Formula & Space group & Case & expt. & Functional & Remark & Result \\
\hline
Fe1 Ge2 Mg1 Zr1 & C2/m & - & - & r²SCAN & - & mean distance from the Mg site to its 10 nearest neighbours 2.863 Å \\
Mo1 Pt2 & P6/mmm & - & - & LDA & doubtful: it includes the strain energy of another functional's geometry & formation energy -0.21 eV/atom \\
B2 Sn1 Te4 & I422 & - & - & PET-OMat-S (machine-learned potential) & - & bulk modulus 36 GPa \\
SiSe2 & Ibam & at 6 GPa & SiSe2 (phase not stated) at ambient pressure: band gap = 2.4 eV & r2SCAN+D3(BJ) & - & calculated band gap 1.46 eV \\
As3 Ga1 In3 P1 & P3m1 & under biaxial strain of +1.5% in the (0001) plane, other dimensions fixed & - & r²SCAN & - & mean distance to the nearest neighbour 2.566 Å; shortest distance from P to its first shell of neighbours 2.574 Å; longest distance from P to its first shell of neighbours 2.594 Å \\
Ag2 Pd1 Sn1 & P2₁/m & - & - & WC & - & density of states within about 0.2 eV of the Fermi level 0.370 states/eV per atom \\
TiGeO4 & I-4 & - & - & DD-RSH-CAM & - & calculated smallest direct gap 9.424 eV \\
Ni4 Zn2 Zr3 & C2/m & - & - & HSE06 & - & density of states within about 0.2 eV of the Fermi level 0.401 states/eV per atom \\